When a (0001)-oriented surface of Rh₃Ti₂GeSb₃ [P3m1] is calculated with RPBE, the adsorption energy of O by RPBE is 1.17 eV, the adsorption energy of CO by RPBE is -0.56 eV and the adsorption energy of O less that of CO by RPBE is 1.73 eV.
We ran RPBE on the (001) surface of V6Cu7Al [C2/m] and found that its adsorption energy of O by RPBE is -0.19 eV, its adsorption energy of CO by RPBE is -0.72 eV and its adsorption energy of O less that of CO by RPBE is 0.53 eV.